Computed values

Crystal & System & Method & Remark & Result \\
\hline
clean c-TaN(100) with a distorted structure & Br atom (bonded to Ta of the surface) of reacted HBr (split into Br (on Ta) and H (on Ta)), coverage 0.65 per nm² & r2SCAN+rVV10 & the thin slab distorts; the surface is metastable, as it has a lower form; other products may be lower & Br–Ta bond length to the surface 2.56 Å; height above the topmost non-hydrogen atom of the adsorbate-free surface 2.0 Å \\
H_fcc/Ru(0001) at θ_H = 1 & O atom (in HO4Ru; bonded to Ru, and to 3 Ru of the surface) of reacted RuO4 (turned into HO4Ru (with H from the slab, on Ru)), coverage 0.99 per nm² & r2SCAN ΔSCF on r2SCAN+rVV10 geometries & not checked against measurements; other products may be lower & BE(O 1s) + Φ(adsorbate-free surface) − BE(O 1s, O bonded to Ru in RuO$_4$ gas) -3.54 eV; O 1s BE shift, initial-state part (adsorbate-free surface WF added, reference: O bonded to Ru in gas-phase RuO$_4$) -0.44 eV; final-state effect on the O 1s core-electron binding energy shift from O bonded to Ru in gaseous RuO$_4$, with energy scales aligned by adding the adsorbate-free surface's work function -3.10 eV \\
a-In–Ga–Zn–O with cation ratio In:Ga:Zn = 10:1:1 & O atom (bonded to 2 In and 1 Zn at 1.94 to 2.07 Å), defect-free, quenched sample 3 & LAK on r2SCAN geometries & such values missed their lab check; a learned potential made the glass; the sign means little, as η is near 1 & NQCC C_Q for ¹⁷O -3.33 MHz \\
clean Si0.25Ge0.75(001)-2×1 & band of the Si-H stretch of SiH bonded to two Ge and Si (one mode per cell) at the reacting site after the step GeH4(g) → GeH3* + H* (at the two atoms of one dimer (bare Si and bare Si)), 2.5 nm² cell & PBEsol & not checked against measurements; the product may have lower forms & I$_{IR}$ per cell (E ⊥ surface) 24 km/mol \\